{"formula": "cubic K3SbTe3", "sg": "P213", "case": "temperature: 600, bands: hse06, doping: 21", "xc": "Boltzmann transport at a constant relaxation time (r²SCAN's bands fitted to HSE06's, with spin-orbit coupling)", "S (n-type, 10²¹ cm⁻³, 600 K, constant τ) [μV/K]": -121, "inertial (conductivity) effective mass at 10²¹ electrons/cm³ and 600 K [m₀]": 10.34, "Nv*K* at 600 K for an electron density of 10²¹ cm⁻³": 0.1, "peak thermoelectric power factor (PF) for electrons at 600 K with a constant relaxation time of 10 fs [μW/(cm K²)]": 5.3, "n-type PF_max (best axis, 600 K, τ = 10 fs) [μW/(cm K²)]": 5.3, "peak σS² along the most favorable axis relative to σS² along the least favorable axis at equal n-type doping (600 K)": 1.0}